crystal & symmetry & case & theory & density of states within about 0.4 eV of the Fermi level [states/eV per atom] \\
\hline
Sc$_{3}$Pt$_{2}$Au intermetallic & P4/mmm & $\mathrm{Cu_{Pt}}$ defect, 1 in every 8 substituted & DFT-r2SCAN & 0.595 \\